Calculated properties

Zr2PdH2 in I4/mmm, (100) surface, 9.5 Å film by LDA → work function 4.10 eV
La8Al2Ge in C2/m, (001) surface, 13.4 Å film by r2SCAN → work function 2.70 eV
CrIr in Pmma, (100) surface, 10.4 Å film by rMS-RPBEl → work function 4.81 eV
In5MgNi6(100) slab in C2/m, 6.5 Å thick by r2SCAN → work function 4.56 eV